* Ag1 Cu1 Zn1 (space group P3m1): PBEsol (remark: doubtful) electronic MFP λe (T = 300 K) 19.58 nm
* As1 Ba1 Pd1 (space group P6̄m2): r2SCAN electronic MFP λe (T = 300 K) 5.723 nm
* NbCu2Ag (space group P4/mmm): r2SCAN electronic MFP λe (T = 300 K) 4.208 nm
* Nb1 Pd1 Ti2 (space group Fm3̄m): r2SCAN electronic MFP λe (T = 300 K) 2.652 nm
* Ge1 Nb1 Ni1 (space group F4̄3m): r2SCAN (remark: doubtful) electronic MFP λe (T = 300 K) 1.128 nm
* YNi (space group Pm-3m): PBEsol electronic MFP λe (T = 300 K) 8.319 nm
* Ga2 Li1 Pd1 (space group Fm3̄m): PBEsol electronic MFP λe (T = 300 K) 11.64 nm
* Ge1 Hf1 (space group Fm3̄m): PBEsol electronic MFP λe (T = 300 K) 10.47 nm
* rock-salt indium(III) phosphide: PBEsol electronic MFP λe (T = 300 K) 4.065 nm
* Ag1 Sc2 Sn1 (space group Fm3̄m): r2SCAN electronic MFP λe (T = 300 K) 2.288 nm
* Li2AgSn (space group Fm-3m), on the lattice of Rh2AgSn: PBEsol electronic MFP λe (T = 300 K) 7.902 nm
* BaAuGe (space group P-6m2): r2SCAN electronic MFP λe (T = 300 K) 2.724 nm